{"formula": "surface of H2N–Si–Si(NH)–Br dimers strained by +1.5%", "xc": "Quantum ESPRESSO (PBE, equivalent core)", "N 1s core-level shift [eV]": -0.30}
{"formula": "oxygen-bridged dimer NC–Si(NH)–O–Si–Br on a surface strained by +1%", "xc": "r2SCAN ΔSCF with a full core hole", "N 1s core-level shift [eV]": -0.78, "Si 2p chemical shift for the left atom [eV]": 1.70, "Si 2p core-level shift of the right atom [eV]": 1.60}
{"formula": "NC-Si-NH-Si(NH)-F dimer configuration (ε = −1%)", "xc": "Quantum ESPRESSO (PBE, equivalent core)", "N 1s core-level shift [eV]": -1.16, "Si 2p chemical shift for the left atom [eV]": 1.41}
{"formula": "HO–Si(NH)–O–Si(O)–OCH3 dimer under +2% strain", "xc": "VASP (PBE, half hole)", "N 1s core-level shift [eV]": -1.56, "Si 2p core-level shift of the right atom [eV]": 1.96}
{"formula": "dimerized H2N-Si(O)-O-Si-OH surface subjected to +1% strain", "xc": "r2SCAN ΔSCF with a full core hole", "N 1s core-level shift [eV]": 0.41, "Si 2p chemical shift for the left atom [eV]": 1.98}
{"formula": "H3C–Si–O–Si(NH)–SH surface dimer under +1% strain", "xc": "VASP (PBE, initial state)", "N 1s core-level shift [eV]": -0.25, "Si 2p core-level shift of the right atom [eV]": 0.76}
{"formula": "Si–NH–Si dimer with HO on the left and CN on the right at −1% applied strain", "xc": "VASP (PBE, half hole)", "N 1s core-level shift [eV]": -0.57, "Si 2p chemical shift for the left atom [eV]": 1.16}
{"formula": "dimerized HO-Si(NH)-O-Si-NH2 surface subjected to −1% strain", "xc": "VASP (PBE, half hole)", "N 1s core-level shift [eV]": -0.01, "Si 2p chemical shift for the left atom [eV]": 1.87}
{"formula": "H2N–Si–Si–H surface dimer", "xc": "r2SCAN ΔSCF with a full core hole", "N 1s core-level shift [eV]": 0.00, "Si 2p chemical shift for the left atom [eV]": 0.61, "Si 2p core-level shift of the right atom [eV]": 0.25}
{"formula": "surface of F–Si–NH–Si(NH)–OCH3 dimers", "xc": "VASP (PBE, initial state)", "N 1s core-level shift [eV]": -0.14, "Si 2p core-level shift of the right atom [eV]": 0.47}